Computed values

zircon-type ZrSiO₄(110)/yellow TlI(010) junction; r2SCAN+rVV10 with HSE06 band edges (remark: this method missed its lab check); conduction band discontinuity ΔE_c (positive if higher in the film): 0.86 eV
B3 AlSb(110)/rhombohedral double perovskite Ba₂BiSbO₆(101̄4) junction; r2SCAN+rVV10 with HSE06 band edges (remark: this method missed its lab check); conduction band discontinuity ΔE_c (positive if higher in the film): 0.45 eV
orthorhombic Y₃GaO₆(110)/eulytine-type Bi₄Ge₃O₁₂(110) junction; r2SCAN+rVV10 with HSE06 band edges (remark: this method missed its lab check); conduction band discontinuity ΔE_c (positive if higher in the film): 0.79 eV
I4/mmm Ba2ZrO4(110) on P21/c Bi2O3(010); r2SCAN+rVV10 with HSE06 band edges (remark: this method missed its lab check); conduction band discontinuity ΔE_c (positive if higher in the film): 1.99 eV